HSE06 hybrid DFT gives Hf on C's site in 4H-SiC (P63mc) (4H polytype, hexagonal (h) C site, charge +2, Hf relaxed off the site, like an interstitial beside a vacancy) (remark: from a small supercell, whose images affect the defect strongly) an interatomic distance from Hf to each of its 2 nearest C among the neighbours of Hf and of its original site of 2.18 Å, a spring constant for stretching between hafnium and each of the 2 closest carbon atoms adjacent to it or to its initial position of 10.9 eV/Å², a closest Hf···Si contact distance among Si atoms adjacent to Hf or to its site before relaxation of 2.29 Å, a longitudinal spring constant between hafnium and its nearest silicon atom among the neighbors of its relaxed and initial positions of 19.7 eV/Å², a d(Hf–Si) for the 2nd–3rd closest Si neighboring Hf or its starting site of 2.39 Å and a Hf–Si bond-stretching force constant k (2nd–3rd closest Si among the neighbours of Hf and of its original site) of 15.5 eV/Å².